Calculated properties

Q: What does HISS give for MnWTa2 (110) (Fm-3m) (film thickness 8.8 Å) (remark: doubtful)?
A: The work function is 4.9 eV.